1. N2 Si1 Sr1 (space group P21/c), missing strontium atom (VSr): r2SCAN with HSE06 band edges N_unpaired (q = -1) 1, N_unpaired (q = -2) 0.00
2. Ba3(VO)2(PO4)4 (space group P-1), K on Ba's site, site 2i at 0.42 0.79 0.41: r2SCAN with HSE06 band edges (remark: further charges may be stable) N_unpaired (q = 0) 1, N_unpaired (q = -1) 0.00
3. O3 Sr1 Zn2 (space group Immm), substitutional lithium impurity at the strontium site (LiSr): r2SCAN with HSE06 band edges (remark: further charges may be stable) N_unpaired (q = 0) 1, N_unpaired (q = -1) 0.00
4. Ag2MgGeO4 (space group I-4), Li on Mg's site: r2SCAN with HSE06 band edges (remark: further charges may be stable) N_unpaired (q = 0) 1, N_unpaired (q = -1) 0.00
5. Ag2Mo2O7 (silver dimolybdate) (space group P-1), substitutional sulfur impurity at the oxygen site (SO), 2i position, fractional coordinates 0.14, 0.75, 0.84: r2SCAN with HSE06 band edges (remark: further charges may be stable) N_unpaired (q = +4) 0.00, N_unpaired (q = +3) 1, N_unpaired (q = +2) 2, N_unpaired (q = +1) 1, N_unpaired (q = 0) 0.00
6. Rb2TbScTe4 (space group P2/m), Sc vacancy: r2SCAN+rVV10 with HSE06 band edges (remark: further charges may be stable) N_unpaired (q = +1) 0.00, N_unpaired (q = -2) 1, N_unpaired (q = -3) 0.00
7. high-temperature clinoenstatite (magnesium metasilicate) (space group C2/c), substitutional lithium impurity at the magnesium site (LiMg), on the 4e position, fractional coordinates 0, 0.74, 0.25: r2SCAN with HSE06 band edges (remark: further charges may be stable) N_unpaired (q = 0) 1, N_unpaired (q = -1) 0.00
8. Sr2GaTaO6 (strontium gallium tantalate) (space group I4/m), tantalum-on-gallium antisite defect (TaGa): r2SCAN with HSE06 band edges (remark: further charges may be stable) N_unpaired (q = +2) 0.00, N_unpaired (q = +1) 1, N_unpaired (q = 0) 2, N_unpaired (q = -1) 3